First-principles data

Calculations on the Si_Al-V_Al associate in sapphire (Al2O3) (defect charge -1, electron spin 1/2, point symmetry ~C1) with DD-PBE0 on HSE06 geometries yield a summed spin population Σρ(Al) of -0.02 electrons, a summed spin population Σρ(O) of 1.02 electrons and a summed spin population Σρ(Si) of 0.00 electrons.

With HSE06 hybrid DFT, we obtain for a Ge_N center in 2H-AlN (charge state +2, total spin 3/2, approximate point group C3v) a summed spin population Σρ(Al) of 0.65 electrons, a summed spin population Σρ(Ge) of 1.42 electrons and a summed spin population Σρ(N) of 0.93 electrons.

Calculations on Al on Si's site in β-Si3N4 (P63/m) (charge 0, spin 1/2, about Cs symmetry) with PBEsol on HSE06 geometries yield a summed spin population Σρ(Al) of 0.00 electrons, a summed spin population Σρ(N) of 0.99 electrons and a summed spin population Σρ(Si) of 0.01 electrons.

Calculations on an Al_Hf center in monoclinic HfO2 (defect charge 0, electron spin 1/2, point symmetry ~C1) with PBEsol on HSE06 geometries (remark: a lower, rearranged state exists) yield a summed spin population Σρ(Al) of -0.01 electrons, a summed spin population Σρ(Hf) of -0.03 electrons and a summed spin population Σρ(O) of 1.04 electrons.